Simulation summary

When the NiPd₅(110) surface (P4/mmm) (d_slab = 3.8 Å) is calculated with r2SCAN meta-GGA, the work function φ is 5.01 eV.

We ran PBEsol+DMFT on Ca₂MnO₆Ta (P2₁/m) and found that its maximum dynamically screened moment of a d shell in the paramagnetic state is 3.902 μB and its largest instantaneous d-electron local moment is 3.982 μB.

When the (11-20) surface of Cr2AlC (R3m) (5.6 Å film) is calculated with r2SCAN meta-GGA (remark: doubtful), the net spin moment is 0.49 μ_B/atom.

When a nickel substitutional on lithium (site 1 of 2) in Cl₆GeLi₂Pb (R3) (1/6 substitution) is calculated with GGA-PBEsol, the total spin moment ms of the cell is 1 μB and the largest local spin magnetic moment μ_spin is 0.922 μB.

We ran SevenNet-l3i5 (machine-learned potential) on a scandium substitutional on titanium in C₄Nb₄TiW (P1̄) (1/4 substitution) and found that its substitution energy E_sub is 0.51 eV.

We ran r²SCAN+SOC on the As₂Ga₄InSb₃(112̄0) surface (R3m) (d_slab = 8.5 Å) (remark: doubtful: it includes the strain energy of another functional's geometry) and found that its surface energy per unit area is 0.54 J/m².

We ran GGA-PBEsol on Hg₂Mg₂SeTe₃ (Pm) and found that its V/N is 32.1 Å^3/atom.

We ran HSE06 hybrid DFT on Te substituting for Ga in wurtzite GaN (P63mc) (1 in 18) and found that its theoretical width of the largest electronic gap close to EF is 1.125 eV, its theoretical HOMO-LUMO gap is 0.000 eV, its total spin moment ms of the cell is 1 μB and its largest local spin magnetic moment μ_spin is 0.358 μB. In the lab, undoped GaN (2H, P63mc) shows a band gap of 3.4 eV.

When CrFO₄P (C2/c) is calculated with CAM-B3LYP (remark: doubtful), the theoretical width of the largest electronic gap close to EF is 4.663 eV.

We ran DFT-LDA on the Cu₂O₄ScY(112̄0) surface (P3̄m1) (d_slab = 5.0 Å) (remark: doubtful: it includes the strain energy of another functional's geometry) and found that its surface energy per unit area is 1.23 J/m².

When the CdHgSSe(100) surface (Pmn2₁) (d_slab = 8.5 Å) is calculated with r2SCAN meta-GGA, the conduction band minimum below the vacuum level is 4.46 eV.

When the NaNiO₂(010) surface (Pmmn) (d_slab = 4.5 Å) is calculated with PET-OMat-S (machine-learned potential), the surface energy per unit area is 0.34 J/m².

When the (001) surface of CaMgS2 (Cmcm) (16.4 Å film) is calculated with rev-vdW-DF2, the theoretical Eg is 2.95 eV.

When Al₂In₅Sb₆Si (P1) (closely spaced dopants) is calculated with r2SCAN meta-GGA, the lattice parameter a is 7.810 angstrom, the lattice parameter b is 7.782 angstrom, the c lattice constant is 16.15 angstrom and the closest separation of the Si atom pair is 4.422 angstrom.

When Gd substituting for Y (site 2 of 2) in YInO3 (P63cm) (1 in 6) is calculated with r2SCAN meta-GGA, the total spin moment ms of the cell is 7 μB and the largest local spin magnetic moment μ_spin is 6.930 μB.

We ran HSE06 hybrid DFT on the (001) surface of Tl2ReCl2Br4 (C2/m) (11.8 Å film) (remark: not the ground state) and found that its conduction band minimum below the vacuum level is 4.29 eV.

We ran r²SCAN-L on an indium substitutional on silicon in Mn5Si3-type Nb₅Si₃ (1/12 substitution) (remark: doubtful: the average over energy may be far from the value at the Fermi level itself, and can even change the other way) and found that its density of electronic states g(E) within roughly 0.4 eV on either side of the Fermi level is 0.602 states/eV per atom.

We ran GGA-PBEsol on Cd₉CeY₂ (Immm) and found that its V/N is 22.1 Å^3/atom.

When the Cr₆Ge₆Zr(101̄1) surface (P6/mmm) (d_slab = 7.6 Å) is calculated with r²SCAN+rVV10 (remark: doubtful: it includes the strain energy of another functional's geometry), the surface energy per unit area is 1.59 J/m².

When a neutral vacant gallium site (site 4 of 4) in As₅Ga₄In₂P (P3m1) (36-site supercell, all Δμ = 0 relative to the elemental phases) is calculated with r2SCAN meta-GGA, the energy of formation is 2.64 eV.

We ran r2SCAN meta-GGA on neutral antisite indium on the silver sublattice (11-fold site) in Ag₃In₃Ni₄ (P3̄m1) (30-atom supercell) and found that its mean radial shift ⟨Δr⟩ of the defect's first neighbours (negative if inward) is 0.025 angstrom and its largest atomic shift in the host crystal is 0.101 angstrom.

We ran GGA-PBEsol on a film with its surfaces parallel to the (110) planes of SnTi₃ (≈10 Å thick, Sn → In substitution at the outermost Sn sites) and found that its theoretical Eg is 0.00 eV.

When Ti6CuSe2 (P-62m) is calculated with GGA-PBEsol, the enthalpy of formation is -0.64 eV/atom.

We ran GGA-PBEsol on CuFeSb (R3m) and found that its theoretical Eg is 0.00 eV.